Computed values

* Zr2CrPd9 [#123]: DFT (r2SCAN) computed energy band gap 0.00 eV
* Zr3CTe [#63]: DFT (r2SCAN) computed energy band gap 0.00 eV